Simulation summary

[r2SCAN, of the electrons alone, at long wavelengths] orthorhombic Y2TiO5 (Pnma): refractive index n = 2.032, birefringence Δn = 0.045
[r2SCAN, of the electrons alone, at long wavelengths] monoclinic germania (Cm): refractive index n = 1.985, birefringence Δn = 0.092 [observed: GeO2 (hexagonal, P3121): size of the birefringence 0.04; GeO2 (quartz, P3121): refractive index 1.735]
[HSE06, on the structure from r2SCAN+U, of the electrons alone, at long wavelengths] monoclinic CaLaNiTaO6 (Pc): refractive index n = 2.080, birefringence Δn = 0.020
[r2SCAN, of the electrons alone, at long wavelengths] Zr3N4 (Fd-3m): refractive index n = 2.988, birefringence Δn = 0.000 [observed: Zr3N4 (phase not stated): refractive index 3.2]